Q: What does DFT (LDA) give for rhombohedral Au in R-3m (remark: doubtful: it includes the strain energy of another functional's geometry)?
A: The energy relative to fcc is 0.55 meV atom⁻¹.